{"formula": "zircon (ZrSiO4)", "case": "V(O)-Y(Zr) associate, charge 0, spin 1/2, about Cs symmetry, nucleus: O with 1 Si at 1.63 Å and 2 Zr at 2.13 to 2.32 Å, 3.31 Å from the atom with the most spin, mean of 2 alike", "xc": "r²SCAN on HSE06 geometries", "remark": "this charge is never the stable one; the sign means little, as η is near 1", "¹⁷O quadrupolar coupling constant C_Q [MHz]": -2.74}
{"formula": "tantalum hemicarbide", "sg": "P-3m1, no. 164", "case": "O(i) defect, another low-energy site, O with 6 Ta and 2 C neighbors, 2.17 Å from the nearest ideal Ta lattice position", "xc": "r²SCAN+rVV10 on rescaled r²SCAN geometries", "remark": "not checked against measurements", "energy above the r2SCAN ground-state configuration (O coordinated by 4 Ta, ZPE not included) [eV]": 0.04}
{"formula": "divanadium nitride", "sg": "P-31m, no. 162", "case": "C(i) defect, most stable site, C next to 6 V and 1 N, host N displaced off the lattice sites, C taken from diamond", "xc": "r2SCAN meta-GGA", "remark": "not checked against measurements; the lowest interstitial has a host atom off its site, which may take a high barrier to reach; in the undisturbed crystal it would dissolve less, bind to vacancies more strongly and perhaps move faster", "solution energy without ZPE correction [eV]": -0.10}
{"formula": "amorphous In-Ga-Zn-O (In:Ga:Zn = 3:1:2)", "case": "In atom (bonded to 6 O and 1 H; to 6 O without the defect; 2.35 Å from the defect) at interstitial H (charge -1; as H on metal; nearest metals Ga at 1.7 Å, In at 1.9 Å, In at 2.3 Å, Zn at 3.2 Å and Ga at 3.5 Å)", "xc": "LAK on r²SCAN geometries", "remark": "such values missed their lab check, which had only other elements; a learned potential made the glass; usually not the lowest form at this charge", "¹¹⁵In C_Q [MHz]": -173}
{"formula": "the reaction SiH3Cl* → SiH2Cl* + H* on Si-terminated C54-TiSi2(111) precovered with 10.3 CH3 per nm²", "case": "1.36 nm² cell", "xc": "harmonic transition-state theory on RPBE//rev-vdW-DF2", "remark": "the surface itself rearranges; the layer rearranges into a lower form than its reference; the layer has a lower arrangement that the search missed; counts from the reactant's rearranged layer; the top may be too high, as its layer is in a higher form than the reactant's; may include a further rebuilding of the surface; the barrier may be too low, as DFT didn't follow the whole path; the reactant is unbound in this method, so this means little", "log10 k_fwd (s⁻¹) at 200 °C": -21.6, "log10 k_fwd (s⁻¹) at 300 °C": -16.0, "log10 k_fwd (s⁻¹) at 400 °C": -12.1}
{"formula": "amorphous In-Ga-Zn-O (In:Ga:Zn = 5:1:6)", "case": "O atom (bonded to 4 In; 3.96 Å from the defect) at interstitial H (charge -1; as H on metal; nearest metals Zn at 1.7 Å, In at 1.9 Å, Zn at 2.2 Å, Zn at 3.3 Å and In at 3.5 Å)", "xc": "r2SCAN meta-GGA", "remark": "such values missed their lab check; a learned potential made the glass; usually not the lowest form at this charge", "¹⁷O C_Q [MHz]": 2.22, "quadrupolar asymmetry parameter η_Q": 0.65}
{"formula": "gaseous SiCl2(PH3)", "case": "name: dichloro(phosphine)silicon", "xc": "binary-encounter-Bethe (BEB) theory on G0W0 levels//ωB97X-D3(BJ)", "remark": "not checked against measurements", "electron-impact ionization rate constant (Maxwellian EEDF, T_e = 2 eV) [m³/s]": 6.5e-16, "electron-impact ionization rate constant (Maxwellian EEDF, T_e = 3 eV) [m³/s]": 4.7e-15, "electron-impact ionization rate constant (Maxwellian EEDF, T_e = 5 eV) [m³/s]": 2.7e-14, "electron-impact ionization rate constant (Maxwellian EEDF, T_e = 10 eV) [m³/s]": 1.3e-13}
{"formula": "amorphous In-Ga mixed oxide with a molar In-to-Ga ratio of 1:1", "case": "O atom (bonded to 3 Ga; 3.01 Å from the defect) at an O vacancy holding one H (charge +1; as H on metal; the missing O was bonded to 3 In and 1 Ga; nearest metals Ga at 1.9 Å, In at 2.3 Å, In at 2.6 Å, In at 2.7 Å and Ga at 3.6 Å)", "xc": "HSE06 on r²SCAN geometries", "remark": "such values missed their lab check; a learned potential made the glass", "¹⁷O C_Q [MHz]": 7.16}
{"formula": "diamond-cubic Ge", "sg": "Fd-3m", "case": "Hg on Ge's site, at the measured lattice, charge 0, spin 1, about C3v symmetry, nucleus: Hg with 4 Ge at 2.50 to 2.57 Å, part of the defect and with the most spin", "xc": "r²SCAN on HSE06 geometries", "remark": "the ground state is unsure; probably depends on the cell's size; sensitive to the k-mesh; rough, as it's sensitive to the k-mesh; the isotropic part lacks core polarization", "¹⁹⁹Hg isotropic hyperfine parameter a [MHz]": -343, "anisotropic ¹⁹⁹Hg hyperfine constant b (A∥ = a + 2b) [MHz]": -51.8}
{"formula": "amorphous In-Zn mixed oxide with a molar In-to-Zn ratio of 5:1", "case": "O atom (bonded to 3 In; to 4 In without the defect; 3.30 Å from the defect) at an O vacancy (charge +2; the missing O was bonded to 2 In and 1 Zn; nearest metals Zn at 2.1 Å, In at 2.5 Å, In at 2.5 Å, Zn at 2.6 Å and In at 3.4 Å)", "xc": "LAK on r²SCAN geometries", "remark": "such values missed their lab check; a learned potential made the glass", "¹⁷O C_Q [MHz]": 5.43}
{"formula": "Mn diffusion along the Σ13 (510)[001] symmetric tilt grain boundary in fcc Cu", "xc": "r2SCAN meta-GGA", "remark": "this method missed its lab check", "segregation energy relative to the most stable site in bulk Cu (negative = favourable) [eV]": -0.60}
{"formula": "Rh(acac)3/Al(CH3)3 thermal ALD process for RhAl on Al/Rh-terminated RhAl(110)", "case": "doses: 10 Pa for 2 s then 100 Pa for 10 s, with 5 s purges, acac: acetylacetonate", "xc": "a mean-field microkinetic model on RPBE//rev-vdW-DF2 (worse than guessing on published processes)", "remark": "this model missed its lab check; the model has no sink for the precursor's carbon, so any that stays limits growth; no growth of RhAl, with solid C favoured; that may be false, as this functional puts deposition too far uphill", "net per-cycle Al growth at 300 °C [atoms/nm²]": 0.016, "net per-cycle Rh growth at 300 °C [atoms/nm²]": 0.00}
{"formula": "clean RuAl(110) surface", "case": "ordered monolayer of the carboxylic acid C12H25NO2 (R-COOH → RCOO* + ½ H2, R = 11-aminoundecyl), surface density 3.19 molecules per nm², 2 in each cell", "xc": "rev-vdW-DF2", "remark": "not checked against measurements; r2SCAN+rVV10's magnetism here may be an artefact", "reaction energy per molecule relative to the uncoated surface and gas-phase molecules (negative = favorable) [eV]": -2.20, "ΔE_rxn per unit area (vs uncoated surface + gas, negative if exothermic) [eV/nm²]": -7.0, "bare-surface work function Φ_0 [eV]": 4.95}
{"formula": "(0001)-oriented β-Si3N4 with 6.0 NH2 and 6.0 NH surface species per nm²", "case": "band of the rock of NH2 bonded to Si (mixed with the Si-N stretch of NH2 bonded to Si; motion of the slab's own bonds; the lower in wavenumber of 2 such; one mode per cell) at the reacting site after the step N-H* + N-Hf(NH2)3* → (N)2Hf(NH2)2* + NH3 (earlier: HfCl4 binds at N-H and loses Cl as HCl, then NH3 replaces the grafted group's Cl with NH2, releasing HCl (three times)), lateral cell size 1.5 nm²", "xc": "rev-vdW-DF2", "remark": "such values missed their lab check in r2SCAN+rVV10; the product may have lower forms; less sure, as it couples to atoms that were held", "harm. freq. [cm⁻¹]": 867}
{"formula": "gas-phase ligand exchange Hf(N(CH3)2)3Cp + AlH3 → HfH(N(CH3)2)2Cp + AlH2(N(CH3)2)", "xc": "ωB97X-D3(BJ)", "molar reaction entropy Δ_rS at T = 298 K and p = 1 bar [J/(mol K)]": 15.9, "zero-point energy difference (products minus reactants) [kJ/mol]": 6.9}
{"formula": "reaction RhCp(CO)2* → RhCp(CO)* + CO* on Rh(211) precovered with 11.2 H per nm²", "case": "simulation cell of 1.78 nm² in the surface plane", "xc": "harmonic transition-state theory on optB88-vdW//rev-vdW-DF2", "remark": "the same calculation in rev-vdW-DF2 missed its lab check on clean surfaces' barriers; an adsorbate's ring lies on the surface, and has nearly left its metal; may be too fast, as any rise to the separated fragments isn't counted", "log10 k_fwd (s⁻¹) at 200 °C": 11.0, "log10 k_fwd (s⁻¹) at 300 °C": 11.4, "log10 k_fwd (s⁻¹) at 400 °C": 11.7}
{"formula": "amorphous In-Ga-Zn-O (In:Ga:Zn = 1:2:1)", "case": "O atom (neighbours Ga at 1.87 Å (which has 5 O), Ga at 1.88 Å (3 O), In at 2.08 Å (5 O); 2.57 Å from the defect) at an O vacancy (charge 0; the missing O was bonded to 1 In and 2 Ga; nearest metals Ga at 1.6 Å, Ga at 1.6 Å, In at 2.9 Å, Ga at 3.1 Å and Zn at 3.1 Å), broadened by 1 eV, energy scale aligned to the experimental peak of ZnO", "xc": "r²SCAN with a full core hole", "remark": "not checked against measurements; a learned potential made the glass", "O K-edge XAS peak cross-section (1st of 3 peaks) [Mb]": 1.03, "O K-edge absorption cross section at the 2nd of 3 peaks [Mb]": 1.08, "O K-edge absorption cross section at the 3rd of 3 peaks [Mb]": 0.31}
{"formula": "α-cristobalite SiO2(101) with 4.9 single silanols per nm²", "case": "C atom (in a molecule with no bond to the surface; bonded to 3 H and C; one of 2 alike) of intact adsorbed iPrOH, coverage 0.61 per nm²", "xc": "r²SCAN ΔSCF on r²SCAN+rVV10 geometries", "remark": "not checked against measurements", "carbon 1s binding-energy shift relative to gas-phase (CH3)2CHOH C bonded to 3 H and C, averaged over 2 such atoms [eV]": 0.07, "initial-state part of the C 1s shift (relative to C bonded to 3 H and C in gaseous iPrOH, a mean over 2 such atoms) [eV]": 0.71, "final-state (screening) part of the C 1s shift (relative to C bonded to 3 H and C in gaseous iPrOH, a mean over 2 such atoms) [eV]": -0.64}
{"formula": "reaction Si2H6* + Cl* → SiH3SiH2* + HCl* on Ni-terminated δ-Ni2Si(100) (axes b < a < c) precovered with 5.7 Cl per nm²", "case": "simulation cell of 1.05 nm² in the surface plane", "xc": "rev-vdW-DF2", "remark": "this method missed its lab check on clean surfaces' barriers; an adsorbed state may be short-lived; the layer rearranges into a higher form than its reference, and a lower one may exist; an adsorbate has partly split", "reverse activation energy relative to the separately adsorbed products [eV]": 1.55}
{"formula": "Cl-covered Ru(10-10) (6.5 Cl atoms per nm² on the terrace)", "case": "etch step *RuCl3 + *Cl → RuCl4(g) (the Ru is an adatom, and takes Cl from the terrace), lateral cell area of 0.92 nm²", "xc": "r²SCAN+rVV10", "remark": "not checked against measurements; a structure isn't fully relaxed; r2SCAN+rVV10's magnetism here may be an artefact; the open-shell product is less sure", "highest overall barrier between any state and a later state, with the desorption step counted [eV]": 5.77}
{"formula": "zirconium disilicide", "sg": "Cmcm, no. 63", "case": "beryllium impurity atoms dissolved, element-rich limits at μ_i = μ_i(pure element) or where a vacancy formation energy reaches zero, other compounds neglected", "xc": "PBEsol on r²SCAN geometries", "remark": "the same calculation in r2SCAN missed its lab check", "equilibrium E_a for Si-vacancy-assisted diffusion from the ground-state site, Zr-rich [eV]": 1.56, "activation energy for Si-vacancy-mediated diffusion at equilibrium under Si-rich conditions, referenced to the most stable site [eV]": 2.70}
{"formula": "(110) surface of NiF2", "case": "reaction Ni* + 2 F* + C2H6(g) → Ni vacancy + NiF(C2H5)(g) + HF(g) at a top Ni atom (originally bonded to 5 F), lateral cell area of 1.20 nm²", "xc": "r²SCAN+rVV10", "remark": "this method missed its lab check on which materials etch; another spin state is close in energy", "total reaction energy per atom removed [eV]": 6.80}
{"formula": "C vacancy near the interface of SiO2 on the (11-20) face of 4H-SiC", "case": "in 4H-SiC, 5.3 Å from interface 1, site coordinated by 4 Si", "xc": "HSE06 hybrid DFT", "remark": "one site in one model; this method missed its lab check", "Hubbard U of the defect level, U_eff, with q = +1 as the middle charge state [eV]": 0.07, "Hubbard U of the defect level, U_eff, with q = 0 as the middle charge state [eV]": 1.23, "Hubbard U of the defect level, U_eff, with q = -1 as the middle charge state [eV]": -0.05}
{"formula": "amorphous In-Ga-Zn-O (In:Ga:Zn = 3:2:1)", "case": "Ga atom (bonded to 4 O; 3.36 Å from the defect) at interstitial H (charge -1; as H on metal; nearest metals Ga at 1.5 Å, In at 2.3 Å, Ga at 3.4 Å, Ga at 3.7 Å and Zn at 3.8 Å)", "xc": "LAK on r²SCAN geometries", "remark": "such values missed their lab check; a learned potential made the glass; usually not the lowest form at this charge; includes a lasting rearrangement of the glass; the sign means little, as η is near 1", "C_Q (e²qQ/h) of ⁷¹Ga [MHz]": 22.5}